First-principles data

Cu2InGaSe4 [I-4] / PBEsol / second-order elastic constant C33 31.54 GPa / second-order elastic constant C44 5.30 GPa / Hill-averaged Poisson ratio 0.314 / isotropic aggregate V_P 2.688 km/s / transverse elastic wave velocity in the polycrystal 1.401 km/s / Debye temperature (elastic) 161.4 K
Fe6GaIn [P4/mmm], on the lattice of Fe6GaAl / PBEsol / D(E) averaged from about 0.2 eV below to about 0.2 eV above E_F 0.564 states/eV per atom / spin polarisation near the Fermi level -0.82 % / VRH shear modulus G 80.46 GPa / polycrystalline Young's modulus (Hill) 216.6 GPa / second-order elastic constant C11 273.5 GPa / second-order elastic constant C12 220.8 GPa
Sc2Pb2S3Po2 [P-3m1] / r²SCAN+rVV10 / lowest Γ-point phonon frequency excluding acoustic modes (imaginary reported as negative) 14.87 cm-1
TiCo2Si2 [I4/mmm], same cell size and shape as Co2HfSi2 / r2SCAN / avg. NN distance r_NN 2.348 Å / average distance from the Ti site to its 16 nearest neighbors 2.937 Å
BiOI, sheet / HSE06@PBE / calculated minimum direct energy gap 2.740 eV
HgNiC6N6 [Fm-3m] / SG4 / static dielectric constant 4.7
In2Ni3Co3 [R3m] / BEEF-vdW / average volume per atom 13.5 Å³ per atom
AgRuF6 [P-31c] / PBEsol / second-order elastic constant C44 11.04 GPa / maximum atom-resolved spin moment 1.664 μ_B / Hill-averaged Poisson ratio 0.255 / isotropic aggregate V_P 2.181 km/s / transverse elastic wave velocity in the polycrystal 1.250 km/s / Debye temperature (elastic) 167.5 K
MgCo4Ga3 [P4/mmm] / MACE-MPA-0 (machine-learned potential) / E_form -0.23 eV per atom
SrLiSb [P63/mmc] / PBEsol / reciprocal of the direction-averaged inverse hole effective mass 0.176 m₀ / VRH shear modulus G 29.34 GPa / polycrystalline Young's modulus (Hill) 69.13 GPa / second-order elastic constant C11 84.48 GPa / second-order elastic constant C12 15.23 GPa
PdRu3Zr2Si2Ge [Amm2] / PET-OMat-S (machine-learned potential) (remark: without LO-TO splitting) / highest optical phonon frequency at Γ 390 cm-1
PbCu2As2 [I-42d] / PET-OMAD-S (machine-learned potential) / lowest Γ-point phonon frequency excluding acoustic modes (imaginary reported as negative) -78.64 cm-1